DFT results

Compound; Case; Functional; Remark; Intensity-weighted band center in the harmonic approximation [cm-1]
NH2-functionalized (101) face of α-cristobalite SiO2 (4.9 groups/nm²); "band of the rock of NH2 bonded to Si (mixed with the motion of the slab's own bonds; Si-N stretch of NH2 bonded to Si; 4 modes per cell) at the reacting site after the step N-H* + HfCl4 → N-HfCl3* + HCl, cell covering 1.6 square nanometres"; r²SCAN+rVV10; "such values missed their lab check in r2SCAN+rVV10; one of several forms of this termination; the product may have lower forms"; 899